Q: What does HSE give for Ni on the Hf site (Ni_Hf) in hafnon (HfSiO4) (in its lowest form at each charge) (remark: the supercell may bias an open shell's anisotropy; not checked against measurements)?
A: The slope of defect formation energy vs. (001) biaxial tensile strain, charge state -1, Fermi level at VBM is 97 meV/%, the dE_f/dε for uniaxial stress ∥ [100] (ε > 0 in tension, q = -1, EF = E_VBM, min. over orientations) is 29 meV/% and the max ∂E_form/∂ε for [100] uniaxial stress, tension positive, maximum taken over orientations, charge state q = -1, εF = VBM is 63 meV/%.

Q: What does r²SCAN give for the Sc-vacancy pair (Sc_Mg–Vac_O) in MgO (in its lowest form at each charge) (remark: the supercell may bias an open shell's anisotropy; not checked against measurements)?
A: The lower bound over defect orientations of the formation energy change per unit tensile biaxial strain in the (001) plane, defect charge 0 is -137 meV/%, the max. slope of formation energy vs. (001) biaxial tensile strain across orientational variants of the defect, charge 0 is -69 meV/%, the lowest slope of formation energy vs. tensile strain among defect orientations, uniaxial stress along [110], charge 0 is -65 meV/% and the strain sensitivity of the defect formation energy under [110] uniaxial tensile stress, signed maximum over orientations (q = 0) is -33 meV/%.

Q: What does DD-r2SCAN give for the Y-Zn pair (Y_Al–Zn_Al) in sapphire (Al2O3) (in its lowest form at each charge) (remark: the supercell may bias an open shell's anisotropy; not checked against measurements)?
A: The biaxial strain coefficient of the formation energy, (001) plane, tensile strain positive, charge state q = 0 is -598 meV/%, the lowest slope of formation energy vs. tensile strain among defect orientations, uniaxial stress along [100], charge 0 is -247 meV/% and the strain sensitivity of the defect formation energy under [100] uniaxial tensile stress, signed maximum over orientations (q = 0) is -183 meV/%.

Task: estimate the DD-r2SCAN result for the Al-Al pair (Al_Sn–Al_Sn) in rutile SnO2 (in its lowest form at each charge) (remark: the supercell may bias an open shell's anisotropy; not checked against measurements).
Answer: biaxial strain coefficient of the formation energy, (001) plane, tensile strain positive, charge state q = 0 147 meV/%, lowest slope of formation energy vs. tensile strain among defect orientations, uniaxial stress along [100], charge 0 27 meV/% and strain sensitivity of the defect formation energy under [100] uniaxial tensile stress, signed maximum over orientations (q = 0) 31 meV/%